Calculated properties

diamond cubic Si in Fd-3m, scandium interstitial, in its lowest form at each charge / DD-r2SCAN / isotropic principal value of the elastic dipole (positive if it expands the crystal) (charge +3, Fermi level at the valence band top): 11.1 eV
W in Im-3m, vacancy of W, in the lowest form on its migration path / r²SCAN (remark: the same calculation in PBEsol missed its lab check) / isotropic principal value of the elastic dipole (positive if it expands the crystal): -10.9 eV
osbornite (TiN), gallium substitutional on titanium / RPBE (remark: not checked against measurements) / isotropic principal value of the elastic dipole (positive if it expands the crystal): 1.8 eV
zinc-blende GaP in F-43m, titanium substitutional on gallium, in its lowest form at each charge / DD-r2SCAN (remark: not checked against measurements) / isotropic principal value of the elastic dipole (positive if it expands the crystal) (charge +1, Fermi level at the valence band top): 3.3 eV
rock-salt ZrN in Fm-3m, rhenium substitutional on zirconium / RPBE (remark: not checked against measurements) / isotropic principal value of the elastic dipole (positive if it expands the crystal): -6.9 eV
Pt in Fm-3m, fluorine interstitial, in the lowest form on its migration path / GGA-PBEsol (remark: this method missed its lab check) / isotropic principal value of the elastic dipole (positive if it expands the crystal): 28.0 eV
zinc-blende SiGe in F-43m, interstitial Zn, an ordered alloy, in the lowest form on its migration path / GGA-PBEsol (remark: not checked against measurements) / isotropic principal value of the elastic dipole (positive if it expands the crystal) (charge 0): 6.4 eV
fcc Ir, substitutional indium dopant / GGA-PBEsol (remark: this method missed its lab check) / isotropic principal value of the elastic dipole (positive if it expands the crystal): 10.9 eV
Cu in Fm-3m, substitutional cobalt dopant / RPBE (remark: the same calculation in PBEsol missed its lab check) / isotropic principal value of the elastic dipole (positive if it expands the crystal): -0.7 eV
B2 AlRu, gallium substitutional on aluminum / GGA-PBEsol (remark: not checked against measurements) / isotropic principal value of the elastic dipole (positive if it expands the crystal): 0.4 eV
B2 NiAl in Pm-3m, Rh on Ni's site / GGA-PBEsol (remark: not checked against measurements) / isotropic principal value of the elastic dipole (positive if it expands the crystal): 3.8 eV
rock-salt TaC in Fm-3m, F on C's site / r²SCAN (remark: not checked against measurements) / isotropic principal value of the elastic dipole (positive if it expands the crystal): 11.2 eV
zinc-blende GaAs in F-43m, carbon substitutional on arsenic, in its lowest form at each charge / HSE / isotropic principal value of the elastic dipole (positive if it expands the crystal) (charge -1, Fermi level at the valence band top): -12.6 eV
diamond-cubic Ge in Fd-3m, Sn on Ge's site, in its lowest form at each charge / DD-r2SCAN / isotropic principal value of the elastic dipole (positive if it expands the crystal) (charge 0): 5.0 eV
3C-SiC, oxygen substitutional on carbon, in its lowest form at each charge / HSE (remark: not checked against measurements) / isotropic principal value of the elastic dipole (positive if it expands the crystal) (charge +2, Fermi level at the valence band top): -2.3 eV
NiSi2 in Fm-3m, Ge on Si's site / GGA-PBEsol (remark: not checked against measurements) / isotropic principal value of the elastic dipole (positive if it expands the crystal): 3.3 eV
Ni in Fm-3m, Be on Ni's site / GGA-PBEsol (remark: the same calculation in RPBE missed its lab check) / isotropic principal value of the elastic dipole (positive if it expands the crystal): -3.8 eV
Al in Fm-3m, P on Al's site / GGA-PBEsol (remark: this method missed its lab check) / isotropic principal value of the elastic dipole (positive if it expands the crystal): -1.3 eV
3C-Ag, substitutional zirconium dopant / GGA-PBEsol (remark: this method missed its lab check) / isotropic principal value of the elastic dipole (positive if it expands the crystal): 3.7 eV
bcc Ta, substitutional chromium dopant / GGA-PBEsol (remark: this method missed its lab check) / isotropic principal value of the elastic dipole (positive if it expands the crystal): -7.8 eV
fcc Au, substitutional tin dopant / GGA-PBEsol (remark: this method missed its lab check) / isotropic principal value of the elastic dipole (positive if it expands the crystal): 5.7 eV
cubic BAs, fluorine interstitial, in the lowest form on its migration path / GGA-PBEsol (remark: a rival form or path lies close; not checked against measurements) / isotropic principal value of the elastic dipole (positive if it expands the crystal) (charge -1, Fermi level at the valence band top): 9.2 eV
bcc Mo, substitutional antimony dopant / RPBE (remark: the same calculation in PBEsol missed its lab check) / isotropic principal value of the elastic dipole (positive if it expands the crystal): 6.3 eV